First-principles data

Task: estimate the r2SCAN result for the Σ3 (110) twist grain boundary in fluorite NiSi2 (remark: not checked against measurements).
Answer: GBE 0.584 J m⁻² and excess volume per area, ΔV/A 0.09 Å